Computed values

When intermetallic Ta2NbRh [Fm-3m] is calculated with r2SCAN, for the best-conducting or the mean polarisation (remark: above a zero of ε1 at 0.46 eV that is too damped to count), the energy of the lowest plasmon for the best-conducting or the mean polarisation is 11.23 eV.
We ran r2SCAN+rVV10, for the best-conducting or the mean polarisation on tantalum niobium nitride (Ta2NbN4) [I4/mmm] (remark: above a zero of ε1 at 2.63 eV that is too damped to count) and found that its energy of the lowest plasmon for the best-conducting or the mean polarisation is 15.48 eV.
When Ba4Ir6O19 [I23] (wavelength: 633, thickness: 10) is calculated with r2SCAN, for the best-conducting or the mean polarisation (remark: above a zero of ε1 at 0.27 eV that is too damped to count), the energy of the lowest plasmon for the best-conducting or the mean polarisation is 2.10 eV.
When Hf3ZrO [Cm] is calculated with r2SCAN, for the best-conducting or the mean polarisation (remark: above a zero of ε1 at 0.24 eV that is too damped to count), the energy of the lowest plasmon for the best-conducting or the mean polarisation is 15.41 eV.
When intermetallic TaVMn2 [Fm-3m] is calculated with r2SCAN, for the best-conducting or the mean polarisation (remark: above a zero of ε1 at 0.69 eV that is too damped to count), the energy of the lowest plasmon for the best-conducting or the mean polarisation is 11.06 eV.
When cesium copper selenide (CsCu3Se3) [P63/mcm] is calculated with r2SCAN+rVV10, for the best-conducting or the mean polarisation, the energy of the lowest plasmon for the best-conducting or the mean polarisation is 2.39 eV.
We ran r2SCAN, for the best-conducting or the mean polarisation on lithium copper silicide (LiCu2Si) [Fm-3m] and found that its energy of the lowest plasmon for the best-conducting or the mean polarisation is 2.10 eV.
We ran r2SCAN, for the best-conducting or the mean polarisation on Ruddlesden–Popper V3Sr4O10 and found that its energy of the lowest plasmon for the best-conducting or the mean polarisation is 1.32 eV.